compound & space group & case & functional & remark & highest Γ-point phonon frequency [cm-1] \\
\hline
Ga$_3$InAs$_3$N & Pm, #6 & +3.6% uniaxial strain along [001] & DFT-r2SCAN & without LO-TO splitting & 549 \\